{"formula": "β-Si3N4(0001) with 6.0 NH2 and 6.0 NH per nm²", "case": "Al atom (bonded to C and 2 Cl, and to N of the surface) of intact adsorbed AlMeCl2, coverage 0.67 per nm²", "xc": "PBEsol ΔSCF on r2SCAN+rVV10 geometries", "remark": "its lab check passed, but had no case like this; its calibration, in a metal, may not carry over", "E_B(Al 2p3/2) (adsorbate-free surface E_vac = 0, calibrated to one experimental line) [eV]": 77.82}
{"formula": "amorphous HfO₂ capacitor with TiN(001) electrodes and 5.2 excess O atoms per nm²", "case": "N atom (bonded to 5 Ti at 2.12 to 2.18 Å and 1 La at 2.98 Å; bonded to the added La; in the electrode's outer plane) at La on Hf's site (2.9 Å into the amorphous HfO2 from the electrode's outer plane) in a stack", "xc": "r2SCAN ΔSCF", "remark": "atoms' shifts narrowly missed their lab check; one small model of the interface; the stack has a lower, rebuilt form; includes a wider rearrangement of the stack; atoms move off their sites", "N 1s BE (vs. E_F, calibrated to one measured line) [eV]": 396.49, "N 1s binding energy shift with respect to the average peak position within the electrode without the defect [eV]": -0.80}
{"formula": "the gas-phase dissociative ionization e⁻ + SiHEt3 → SiHEt2 + C2H5⁺ + 2 e⁻", "xc": "B2GP-PLYP-D3(BJ)//ωB97X-D3(BJ)", "remark": "not checked against measurements", "thermochemical threshold at 0 K [eV]": 11.71}
{"formula": "oxygen vacancy in amorphous mixed In–Zn oxide, metal ratio In:Zn = 1:1", "xc": "HISS", "remark": "a learned potential made the glass; not checked against measurements; only 8 of 28 sites gave a value; in r2SCAN it would probably ionise first at most sites; a larger cell would probably lower r2SCAN's barrier at most sites", "σ_sites of the minimum single-hop vacancy hopping barrier, q = 0 [eV]": 0.55}
{"formula": "TiO₂:Er,H (rutile, 1 Er_Ti + 1 H_i in 8 f.u.)", "case": "most stable configuration found, fully relaxed cell, P1 symmetry", "xc": "r2SCAN+rVV10", "remark": "not checked against measurements", "average Ti bond length [Å]": 1.938, "d_min of Ti bonds [Å]": 1.843, "Ti effective coordination number": 5.4, "greatest distance of any Ti atom from its ideal site [Å]": 0.25, "average Er bond length [Å]": 2.185, "d_min of Er bonds [Å]": 2.154}
{"formula": "ZnEt2 adsorbed on bare bixbyite In2O3(111)", "case": "adsorbed as the whole molecule, 0.56 per square nanometre", "xc": "r2SCAN+rVV10", "remark": "not checked against measurements; at best metastable, as a reacted form is lower in r2SCAN+rVV10", "adsorbate binding energy E_b (more negative = stronger binding) [eV]": -1.46}
{"formula": "C substituting for one W atom in the first layer of the W(100) surface", "case": "relaxed C position: off-site", "xc": "rev-vdW-DF2", "remark": "this method missed its lab check on pure metals; metastable, as the impurity lies lower away from the site", "energy cost of replacing one tungsten atom by carbon, relative to gaseous CH₄ less 2 H₂ and to solid tungsten [eV]": 0.80, "segregation energy ΔE_seg referenced to a like site 4.6 Å beneath the surface (negative values favour this site) [eV]": -3.24}
{"formula": "reaction AlF₃(C₂H₄)(g) + e⁻ → AlF₃⁻(g) + C₂H₄(g)", "xc": "CCSD(T)//ωB97X-D3(BJ)", "remark": "not checked against measurements", "thermochemical threshold at 0 K [eV]": -0.27}
{"formula": "the gas-phase dissociation WFCl → WCl + F", "xc": "CCSD(T)//ωB97X-D3(BJ)", "remark": "not checked against measurements; includes a large, rough spin-orbit shift; a ground state's spin is unsure", "bond dissociation energy D_0 [eV]": 6.02}
{"formula": "hydroxylated monoclinic ZrO₂(1̄11) with 4.5 bridging OH nm⁻²", "case": "reaction O-H* + Ru(EtCp)2 → O-Ru(EtCp)* + EtCpH (Ru(EtCp)2 = bis(ethylcyclopentadienyl)ruthenium) at a full inhibitor layer of aniline (bound by aniline + OH* → C6H6N* + H2O; 2.3 per nm²), supercell area 1.33 nm², p_gas = 10 Pa", "xc": "transition-state theory on rev-vdW-DF2//r2SCAN+rVV10", "remark": "not checked against measurements; from a constrained structure, not a true saddle; with estimated vibrations", "Arrhenius activation energy E_a with the adsorbed state as initial state, T = 250 °C [eV]": 1.89, "log10 of the surface reaction rate constant relative to the adsorbed state, k in s⁻¹, T = 250 °C": -5.7, "log10 of the reaction probability per surface collision at 250 °C": -16.7}
{"formula": "SiH₃(OH) adsorbed on the clean Cu(111) surface", "case": "adsorbed as the whole molecule, 1.14 per square nanometre", "xc": "vdW-DF2", "remark": "the same calculation in r2SCAN+rVV10 missed its lab check; at best metastable, as a reacted form is lower in r2SCAN+rVV10", "adsorbate binding energy E_b (more negative = stronger binding) [eV]": -0.26}
{"formula": "oxygen vacancy near the Si₄O₅N₂/Si(001) interface", "case": "0.3 Å into the amorphous Si4O5N2 from interface 1, total charge 0, reaction: Si-Si + H2O → Si-OH + H-Si", "xc": "r²SCAN", "remark": "one path at one site in one model; an end point may not be fully relaxed; more than one step, with one saddle converged; not checked against measurements", "energy at the top of the minimum-energy path relative to the unreacted neutral site and isolated H₂O [eV]": 1.51}